Simulation summary

rhombohedral yttrium monoaluminate in R-3c, uniaxial [0001] strain of -2.4% | PET-OMat-S (machine-learned potential) | energy relative to the unstrained cell: 6.133 meV/atom | uniaxial stress, positive in tension: -8.106 GPa
AlIn3Sb2Bi2 in Fmm2, +2% uniaxial strain along [010] | PBEsol | calculated band gap: 0.0 eV